Computed values

## GeSi<sub>2</sub>O<sub>6</sub> (C2, no. 5), +2% uniaxial strain along [001]
rigid-ion Morse (force field) results
volume: 14.0 Å³ per atom

## Al7As6Sb (R3m)
PBEsol results
ΔH<sub>f</sub>: -0.37 eV/atom